Simulation summary

When La6CoRhIr2 (R3) is calculated with r²SCAN, the unscreened plasma energy of free electrons is 2.41 eV, the least unscreened plasma energy over polarisations is 2.28 eV, the lowest plasmon is 9.81 eV, the sunlight absorbed by an opaque piece is 46 %, the daylight through a 10 nm film is 25 % and the width of hyperbolic range is 0.00 eV.

We ran r²SCAN on Mg3TiPt4 (Pmma) and found that its unscreened plasma energy of free electrons is 4.31 eV, its least unscreened plasma energy over polarisations is 3.55 eV, its lowest plasmon is 14.74 eV, its plasmonic quality −ε1/ε2 at 633 nm is 0.03, its sunlight absorbed by an opaque piece is 37 % and its daylight through a 10 nm film is 18 %.

When Hf2TaSe6 (C2/m) is calculated with r2SCAN+rVV10, the unscreened plasma energy of free electrons is 2.72 eV, the least unscreened plasma energy over polarisations is 0.99 eV, the lowest plasmon is 0.95 eV, the width of clear window above plasmon is 0.12 eV, the sunlight absorbed by an opaque piece is 64 % and the daylight through a 10 nm film is 40 %.

When Hf2RhGa3 (Cm) is calculated with r²SCAN, the unscreened plasma energy of free electrons is 3.55 eV, the least unscreened plasma energy over polarisations is 3.16 eV, the lowest plasmon is 15.24 eV, the sunlight absorbed by an opaque piece is 45 %, the daylight through a 10 nm film is 26 % and the width of hyperbolic range is 0.00 eV.

We ran r²SCAN on HfTi5Fe6 (Cmmm) and found that its unscreened plasma energy of free electrons is 3.50 eV, its least unscreened plasma energy over polarisations is 3.31 eV, its lowest plasmon is 10.28 eV, its sunlight absorbed by an opaque piece is 45 %, its daylight through a 10 nm film is 11 % and its width of hyperbolic range is 0.00 eV.

When CaIrSiN (P4/nmm) is calculated with r²SCAN, the unscreened plasma energy of free electrons is 2.48 eV, the least unscreened plasma energy over polarisations is 1.17 eV, the lowest plasmon is 18.12 eV, the sunlight absorbed by an opaque piece is 59 %, the daylight through a 10 nm film is 48 % and the width of hyperbolic range is 0.09 eV.

We ran r²SCAN on Zr3Pd2Al7 (R-3m) and found that its unscreened plasma energy of free electrons is 3.15 eV, its least unscreened plasma energy over polarisations is 2.87 eV, its lowest plasmon is 16.53 eV, its sunlight absorbed by an opaque piece is 45 %, its daylight through a 10 nm film is 21 % and its width of hyperbolic range is 0.00 eV.

We ran r²SCAN on Hf3VFe4 (P4/mmm) and found that its unscreened plasma energy of free electrons is 4.07 eV, its least unscreened plasma energy over polarisations is 3.65 eV, its lowest plasmon is 16.11 eV, its sunlight absorbed by an opaque piece is 45 %, its daylight through a 10 nm film is 22 % and its width of hyperbolic range is 0.00 eV.

When Pd5GaSi (P4/mmm) is calculated with r²SCAN, the unscreened plasma energy of free electrons is 5.21 eV, the least unscreened plasma energy over polarisations is 5.03 eV, the plasmonic quality −ε1/ε2 at 633 nm is 0.10, the sunlight absorbed by an opaque piece is 38 %, the daylight through a 10 nm film is 18 % and the width of hyperbolic range is 0.00 eV.

When Y4Rh2Zn (P4/mmm) is calculated with r²SCAN, the unscreened plasma energy of free electrons is 4.02 eV, the least unscreened plasma energy over polarisations is 3.83 eV, the lowest plasmon is 11.23 eV, the plasmonic quality −ε1/ε2 at 633 nm is 0.50, the sunlight absorbed by an opaque piece is 43 % and the daylight through a 10 nm film is 47 %.

When SrAu6Ge4 (I-42m) is calculated with r²SCAN, the unscreened plasma energy of free electrons is 3.99 eV, the least unscreened plasma energy over polarisations is 3.85 eV, the lowest plasmon is 12.32 eV, the plasmonic quality −ε1/ε2 at 633 nm is 0.42, the sunlight absorbed by an opaque piece is 33 % and the daylight through a 10 nm film is 21 %.

We ran r²SCAN on BaNi3As2 (C2/m) and found that its unscreened plasma energy of free electrons is 2.83 eV, its least unscreened plasma energy over polarisations is 1.73 eV, its lowest plasmon is 12.95 eV, its plasmonic quality −ε1/ε2 at 633 nm is 0.02, its sunlight absorbed by an opaque piece is 48 % and its daylight through a 10 nm film is 39 %.

We ran r²SCAN on Ca2MgAg (P4/mmm) and found that its unscreened plasma energy of free electrons is 5.54 eV, its least unscreened plasma energy over polarisations is 5.29 eV, its lowest plasmon is 9.83 eV, its plasmonic quality −ε1/ε2 at 633 nm is 1.0, its sunlight absorbed by an opaque piece is 28 % and its daylight through a 10 nm film is 48 %.

When ErNiAl2 (Cmcm) is calculated with r²SCAN, the unscreened plasma energy of free electrons is 4.02 eV, the least unscreened plasma energy over polarisations is 3.17 eV, the lowest plasmon is 15.24 eV, the plasmonic quality −ε1/ε2 at 633 nm is 0.10, the sunlight absorbed by an opaque piece is 43 % and the daylight through a 10 nm film is 24 %.

When PaP2 (P4/nmm) is calculated with r²SCAN, the unscreened plasma energy of free electrons is 4.15 eV, the least unscreened plasma energy over polarisations is 1.67 eV, the lowest plasmon is 18.11 eV, the sunlight absorbed by an opaque piece is 48 %, the daylight through a 10 nm film is 18 % and the width of hyperbolic range is 0.11 eV.

When Y3PdCd3Ge2 (P-62m) is calculated with r²SCAN, the unscreened plasma energy of free electrons is 2.64 eV, the least unscreened plasma energy over polarisations is 2.10 eV, the lowest plasmon is 12.42 eV, the sunlight absorbed by an opaque piece is 50 %, the daylight through a 10 nm film is 26 % and the width of hyperbolic range is 0.09 eV.